First-principles data

We ran transition-state theory on optB88-vdW//r2SCAN+rVV10 on the reaction [C4H12NSi]* + Ru(tmm)(CO)3 → [C4H12NSi]Ru(tmm)(CO)2* + CO (Ru(tmm)(CO)3 = tricarbonyl(trimethylenemethane)ruthenium) at a full inhibitor layer of bis(dimethylamino)dimethylsilane (bound by SiMe2(NMe2)2 + H* → SiC4H12N* + C2H7N; 1.7 per nm²) on amorphous HfO2 surface with an OH density of 6.7 nm⁻² (lateral cell area 1.19 nm², under 10 Pa of gas) (remark: not checked against measurements; an unconfirmed saddle; one patch of a glass that a learned potential made; with estimated vibrations) and found that its log10 of the rate constant of the reaction from the adsorbed state in s⁻¹ (250 °C) is -5.7.
We ran transition-state theory on optB88-vdW//r2SCAN+rVV10 on the reaction O-[C4H12NSi]* + Ta(NMe2)5 → O-Ta(NMe2)4* + [C4H12NSi]NMe2 (Ta(NMe2)5 = pentakis(dimethylamido)tantalum) at a full inhibitor layer of bis(dimethylamino)dimethylsilane (bound by SiMe2(NMe2)2 + H* → SiC4H12N* + C2H7N; 0.7 per nm²) on methylated amorphous SiO2 (a model of SiOCH), with 2.8 Si-CH3 and 1.4 OH per nm² (1.45 nm² cell, gas at 10 Pa) (remark: not checked against measurements; a higher saddle may lie on the way; from a constrained structure, not a true saddle; one patch of a glass that a learned potential made; the slab may have a lower form; with estimated vibrations) and found that its log10 of the rate constant of the reaction from the adsorbed state in s⁻¹ (250 °C) is -15.4.
We ran transition-state theory on optB88-vdW//r2SCAN+rVV10 on the reaction [C5H9O2]* + Hf(NMe2)4 → NMe2* + [C5H9O2]Hf(NMe2)3* (Hf(NMe2)4 = tetrakis(dimethylamido)hafnium) at a full inhibitor layer of pivalic acid (bound by tBuCOOH → C5H9O2* + ½ H2; 3.4 per nm²), less one molecule per cell, on clean Cu(111) (lateral cell area 1.48 nm², under 10 Pa of gas) (remark: not checked against measurements; an unconfirmed saddle; with estimated vibrations) and found that its log10 of the rate constant of the reaction from the adsorbed state in s⁻¹ (250 °C) is 0.5.
When the reaction MoCp2H2 → C10H11Mo* + H* (by C-H scission; MoCp2H2 = bis(cyclopentadienyl)dihydridomolybdenum) at a full inhibitor layer of butanethiol (bound by BuSH → C4H9* + S* + ½ H2; 2.7 per nm²) on clean W(110) (lateral cell area 1.48 nm², under 10 Pa of gas) is calculated with transition-state theory on rev-vdW-DF2//r2SCAN+rVV10 (remark: not checked against measurements; from a constrained structure, not a true saddle; the inhibitors move aside, over an unknown barrier; the top may be a constrained point on the way into the layer; with estimated vibrations), the log10 of the rate constant of the reaction from the adsorbed state in s⁻¹ (250 °C) is 1.5.
We ran transition-state theory on optB88-vdW//r2SCAN+rVV10 on the reaction Hf(NEtMe)4 → Hf(NEtMe)3* + NEtMe* (Hf(NEtMe)4 = tetrakis(ethylmethylamido)hafnium) at a full inhibitor layer of butanal (bound by butanal → C4H7O* + ½ H2; 3.8 per nm²), less one molecule per cell, on clean Ru(0001) (lateral cell area 1.57 nm², under 10 Pa of gas) (remark: not checked against measurements; with estimated vibrations) and found that its log10 of the rate constant of the reaction from the adsorbed state in s⁻¹ (250 °C) is -4.7.
We ran transition-state theory on HSE06-D3(BJ)//r2SCAN+rVV10 on the reaction N-H* + Mo(NtBu)2(NMe2)2 → N-Mo(NtBu)2(NMe2)* + HNMe2 (Mo(NtBu)2(NMe2)2 = bis(tert-butylimido)bis(dimethylamido)molybdenum) at a full inhibitor layer of acetylacetone (enol) (bound by Hacac + NH2* → C5H7O2* + NH3; 3.4 per nm²) on a-Si3N4 with an areal density of 4.3 per nm² for NH2 and 4.3 per nm² for NH (lateral cell area 1.16 nm², under 10 Pa of gas) (remark: not checked against measurements; crowded by its periodic images; from a constrained structure, not a true saddle; its edge-sharing tetrahedra may be unusually reactive; one patch of a glass that a learned potential made; the slab has a lower form; with estimated vibrations) and found that its log10 of the rate constant of the reaction from the adsorbed state in s⁻¹ (250 °C) is -62.2.
When the reaction O-H* + MoCl5 → O-MoCl4* + HCl at a full inhibitor layer of benzotriazole (bound by benzotriazole + OH* → C6H4N3* + H2O; 3.6 per nm²) on amorphous Al2O3 with 7.2 OH per nm² (1.11 nm² cell, gas at 10 Pa) is calculated with transition-state theory on rev-vdW-DF2//r2SCAN+rVV10 (remark: not checked against measurements; a structure isn't fully relaxed; from a constrained structure, not a true saddle; one patch of a glass that a learned potential made; the slab has a lower form; with estimated vibrations), the log10 of the rate constant of the reaction from the adsorbed state in s⁻¹ (400 °C) is -19.1.
When the reaction Hf(NEtMe)4 → Hf(NEtMe)3* + NEtMe* (Hf(NEtMe)4 = tetrakis(ethylmethylamido)hafnium) on clean Mo(110) (lateral cell area 1.12 nm², under 10 Pa of gas) is calculated with transition-state theory on optB88-vdW//r2SCAN+rVV10 (remark: r2SCAN+rVV10 missed its lab check on sticking probabilities; an unconfirmed saddle; crowded by its periodic images; with estimated vibrations), the log10 of the rate constant of the reaction from the adsorbed state in s⁻¹ (250 °C) is 8.3.